Computed values

According to DFT (LDA), Al (remark: doubtful) has a Fermi-surface average of v_F of 15.02 10⁵ m/s.
At the DFT (PBE) level, CuTi (#123) shows a Fermi-surface average of v_F of 2.991 10⁵ m/s, a highest spin moment of any atom of 0.616 Bohr magnetons and a total-energy difference E − E_C2/m of -94.68 meV/atom.
At the DFT (PBE) level, IrLi (#187) (shear strain of +2.25% between the [0001] and [11-20] directions) (remark: doubtful) shows a Fermi-surface average of v_F of 4.830 10⁵ m/s.
At the DFT (PBEsol) level, AsPt2Sb (#187) shows a Fermi-surface average of v_F of 6.883 10⁵ m/s.
At the DFT (PBE) level, CoCuAl2 (P-6m2) (remark: doubtful) shows a Fermi-surface average of v_F of 4.214 10⁵ m/s.
At the DFT (PBEsol) level, CdGeP2 (R3m) (remark: doubtful) shows a Fermi-surface average of v_F of 3.640 10⁵ m/s.
At the DFT (PBEsol) level, InSe (#186) (remark: doubtful) shows a Fermi-surface average of v_F of 4.584 10⁵ m/s.
At the DFT (LDA) level, cubic Sn3Y (uniaxially strained by -2.4% along [111]) shows a Fermi-surface average of v_F of 6.928 10⁵ m/s.
According to DFT (PBEsol), InGaAs2 (R-3m) (remark: doubtful) has a Fermi-surface average of v_F of 7.946 10⁵ m/s.
According to DFT (PBE), GeN2Zr (#187) has a Fermi-surface average of v_F of 2.526 10⁵ m/s.
According to r²SCAN+SOC, BiSb (#123) (initialized in the P4/mmm phase) (remark: doubtful) has a Fermi-surface average of v_F of 12.33 10⁵ m/s.
At the optB88-vdW level, CuO2Sn (#99) (under biaxial strain of -0.5% in the (001) plane) shows a Fermi-surface average of v_F of 4.608 10⁵ m/s.
According to DFT (PBEsol), Ag3Fe (#25) (remark: doubtful) has a Fermi-surface average of v_F of 3.318 10⁵ m/s.
According to revTPSS, Mg2PdZn (P4/mmm) (remark: doubtful) has a Fermi-surface average of v_F of 9.656 10⁵ m/s.
At the WC level, CdY (#221) (keeping the YZn lattice) shows a Fermi-surface average of v_F of 2.529 10⁵ m/s.
According to DFT (LDA), HfN (P63/mmc) (remark: doubtful) has a Fermi-surface average of v_F of 5.226 10⁵ m/s.